Computed values

a free-standing (011) film of 8 cation layers cut from polar orthorhombic (Pca21) ZrO2, polar axis c, with 1 × (NH2⁻ added on the positive face and H⁺ added on the negative face) per 38 Å² cell | r²SCAN+rVV10 (remark: not checked against measurements) | Δd_7,8/d_bulk (cation layers counted from the positive-polarization face) -9.8 %
a free-standing (110) film of 8 cation layers cut from monoclinic (P21/c) Hf0.5Zr0.5O2, Hf and Zr in alternate planes, with 1 × (O replaced by NH) on each face per 38 Å² cell | r²SCAN+rVV10 (remark: not checked against measurements; sensitive to the arrangement of H) | percent change in the distance between cation planes 7 and 8 with respect to the bulk (counting from the side with the higher vacuum level) -14.8 %